DFT results

Compound & Symmetry & Case & Functional & Remark & Result \\
\hline
ordered Ta0.25Nb1.75N & P3m1 & neutral Va_N (site 1 of 4), calculated in a cell of 48 atoms & DFT (r2SCAN) & - & average DOS within approximately ±0.4 eV of the Fermi level 0.489 states/eV per atom \\
Pd5Ni & R32 & (10-10) surface, 5.4 Å film & hybrid DFT (HSE06) & - & average DOS within approximately ±0.2 eV of the Fermi level 0.413 states/eV per atom; spin polarisation in the vicinity of the Fermi level -58.71 %; largest atomic spin magnetic moment 1.607 μB \\
IrNi2Sb6 & P-31m & - & optPBE-vdW & doubtful: it includes the strain energy of another functional's geometry & ΔE_f -0.16 eV per atom \\
NbGaF6 & P312 & Mo_Nb, substitution level 1/6 & hybrid DFT (HSE06) & doubtful & calculated width of the largest electronic gap close to E_F 1.257 eV \\
CaMgCu(100) slab & Pbcm & 17.1 Å thick & DFT (LDA) & - & calculated VBM–CBM gap 0.00 eV \\
Ti2RuNiSb2(110) slab & I-42d & 8.5 Å thick & HISS & - & calculated smallest direct gap 0.881 eV \\
Ta5Mo(010) slab & Cmmm & 6.9 Å thick & HISS & - & calculated VBM–CBM gap 0.00 eV \\
Ag6ZnSn2 & Immm & - & DFT-PBEsol & - & bulk modulus 89 GPa \\
HfZrMoZn & P4mm & neutral Zr_Zn, calculated in a cell of 32 atoms & hybrid DFT (HSE06) & - & average DOS within approximately ±0.4 eV of the Fermi level 0.682 states/eV per atom \\
Co4InO8(001) slab & F-43m & 4.1 Å thick & DFT (r2SCAN) & - & surface energy per unit area 0.95 J/m² \\
SrMnTeO6 & P312 & neutral O vacancy, 27-atom cell & r²SCAN+rVV10 & - & calculated width of the largest electronic gap close to E_F 1.113 eV; calculated occupied-unoccupied gap 1.113 eV \\
CsCuF3(100) slab & I4/mcm & 9.7 Å thick & r²SCAN+SOC & doubtful: it includes the strain energy of another functional's geometry & surface energy per unit area 0.29 J/m² \\
Nb4InC2Se & P-6m2 & - & PET-OMAD-S (machine-learned potential) & - & bulk modulus 159 GPa \\
SrAg8Ga4 & C2/m & neutral Va_Ga, 26-atom supercell, elemental reference states & r²SCAN+SOC & doubtful: it includes the strain energy of another functional's geometry & defect formation energy 0.78 eV \\
VPd3Au12 & P4/mmm & neutral interstitial vanadium, calculated in a cell of 32 atoms & DFT (r2SCAN) & doubtful: the average over energy may be far from the value at the Fermi level itself, and can even change the other way & average DOS within approximately ±0.4 eV of the Fermi level 0.396 states/eV per atom \\
TaGeSb(100) slab & P4/nmm & 7.4 Å thick & DFT (LDA) & doubtful: it includes the strain energy of another functional's geometry & surface energy per unit area 1.80 J/m² \\